When SrV3O7 [No. 62] is calculated with HSE06 hybrid DFT, the largest sphere-integrated V moment magnitude is 0.71 μB.
When K2MgOs3O12 [No. 166] is calculated with HSE06 hybrid DFT, the largest sphere-integrated Os moment magnitude is 0.32 μB and the largest sphere-integrated O moment magnitude is 0.12 μB.
When CrPaO4 [No. 60] is calculated with HSE06 hybrid DFT, the largest sphere-integrated Cr moment magnitude is 2.43 μB.
We ran HSE06 hybrid DFT on CdMn5Br12 [C2/m] and found that its largest sphere-integrated Mn moment magnitude is 4.57 μB.